Computed values

We ran binary-encounter-Bethe (BEB) theory on Hartree-Fock orbitals with an ωB97M-V threshold on gaseous ScCp2H (name: bis(cyclopentadienyl)hydridoscandium) (remark: not checked against measurements) and found that its electron-impact total ionization cross section (TICS) at 10 eV is 0.978 Å², its electron-impact total ionization cross section (TICS) at 12 eV is 2.86 Å², its electron-impact total ionization cross section (TICS) at 15 eV is 5.41 Å², its electron-impact total ionization cross section (TICS) at 20 eV is 10.6 Å², its electron-impact total ionization cross section (TICS) at 30 eV is 18.2 Å² and its electron-impact total ionization cross section (TICS) at 50 eV is 24.4 Å².
We ran binary-encounter-Bethe (BEB) theory on G0W0 levels//ωB97X-D3(BJ) on gaseous ReF3 (name: rhenium trifluoride) (remark: not checked against measurements) and found that its electron-impact total ionization cross section (TICS) at 10 eV is 0.198 Å², its electron-impact total ionization cross section (TICS) at 12 eV is 0.685 Å², its electron-impact total ionization cross section (TICS) at 15 eV is 1.33 Å², its electron-impact total ionization cross section (TICS) at 20 eV is 2.76 Å², its electron-impact total ionization cross section (TICS) at 30 eV is 5.33 Å² and its electron-impact total ionization cross section (TICS) at 50 eV is 7.72 Å².
When gaseous Sn(O2CH)2 (name: bis(formato)tin) is calculated with binary-encounter-Bethe (BEB) theory on G0W0 levels//ωB97X-D3(BJ) (remark: not checked against measurements), the electron-impact total ionization cross section (TICS) at 10 eV is 0.0195 Å², the electron-impact total ionization cross section (TICS) at 12 eV is 0.341 Å², the electron-impact total ionization cross section (TICS) at 15 eV is 1.57 Å², the electron-impact total ionization cross section (TICS) at 20 eV is 4.18 Å², the electron-impact total ionization cross section (TICS) at 30 eV is 8.42 Å² and the electron-impact total ionization cross section (TICS) at 50 eV is 12.4 Å².
We ran binary-encounter-Bethe (BEB) theory on G0W0 levels//ωB97X-D3(BJ) on gaseous BCl2(StBu) (name: (tert-butanethiolato)dichloroborane) (remark: not checked against measurements) and found that its electron-impact total ionization cross section (TICS) at 10 eV is 0.0295 Å², its electron-impact total ionization cross section (TICS) at 12 eV is 0.590 Å², its electron-impact total ionization cross section (TICS) at 15 eV is 3.12 Å², its electron-impact total ionization cross section (TICS) at 20 eV is 8.75 Å², its electron-impact total ionization cross section (TICS) at 30 eV is 16.6 Å² and its electron-impact total ionization cross section (TICS) at 50 eV is 22.7 Å².